Compound & Symmetry & Functional & Calculated minimum direct band gap [eV] \\
\hline
Fr₂LaInI₆ & Fm3̄m & DFT (PBEsol) & 2.181 \\